Computed values

Ga3NSbAs (space group Cc) by DFT-PBEsol → ΔH_f -0.12 eV per atom
tetragonal Ti4CoAg (space group P4/mmm) by SevenNet-l3i5 (machine-learned potential) → elastic modulus C44 48.80 GPa, Poisson's ratio (Hill) 0.387, polycrystalline longitudinal elastic wave velocity v_l 5.462 km s⁻¹, S-wave velocity of the polycrystalline material 2.344 km s⁻¹, elastic Debye temperature θ_D 313.7 K